DFT results

crystal  symmetry  case  theory  remark  result
LaAlSe2  Pm  at 600 K  r2SCAN meta-GGA  -  frequency below which heat is carried in 100 nm grains (50%) 70 cm-1; frequency below which heat is carried in 100 nm grains (90%) 124 cm-1
Ba3As2P  P-62m  n-type carriers  r2SCAN with spin–orbit coupling  The undoped crystal's own electrons and holes change the coefficient by 10 μV/K or more up to 10¹⁸ per cm³ at 600 K and up to 10¹⁹ at 900 K, and the second set's often at heavier doping and lower temperature too. Those values hang on the gap, and on giving electrons and holes the same relaxation time. r2SCAN usually makes a gap too narrow. HSE06 gives these bands a gap of 0.91 eV  highest power factor over relaxation time (with a coefficient of at least 100 microvolt per K, 600 K) 16 ×10¹⁰ W/(m K² s)
α-SrGe(PO4)2  -  n-type carriers  HSE06 with spin–orbit coupling  -  Seebeck coefficient at 900 K (doping 1e+18 per cm³) -605 μV/K; Seebeck coefficient at 900 K (doping 1e+19 per cm³) -408 μV/K; Seebeck coefficient at 900 K (doping 1e+20 per cm³) -225 μV/K; Seebeck coefficient at 900 K (doping 1e+21 per cm³) -110 μV/K
Bi2Cu2O2TeS  P4mm  n-type carriers  HSE06 with spin–orbit coupling  -  Seebeck coefficient at 300 K (doping 1e+18 per cm³) -374 μV/K; Seebeck coefficient at 300 K (doping 1e+19 per cm³) -209 μV/K; Seebeck coefficient at 300 K (doping 1e+20 per cm³) -72 μV/K